Computed values

Crystal & Functional & Remark & Result \\
\hline
Al in place of one Mo atom 0.1 Å below the Mo/Si-terminated tetragonal MoSi2(110) surface & r2SCAN+rVV10 on rescaled rev-vdW-DF2 geometries & the same calculation in rev-vdW-DF2 missed its lab check on pure metals & substitution energy (Al taken from solid Al, Mo returned to solid Mo) 0.87 eV; segregation energy (from the like site 4.6 Å deep, negative if this site is favored) -2.64 eV \\
In in place of one Mo atom 2.3 Å below the stepped Mo(321) surface & BEEF-vdW on rescaled rev-vdW-DF2 geometries & the same calculation in rev-vdW-DF2 missed its lab check on pure metals & substitution energy (In taken from gaseous InH3 minus 3/2 H2, Mo returned to solid Mo) -0.70 eV; segregation energy (from the like site 4.0 Å deep, negative if this site is favored) 0.23 eV \\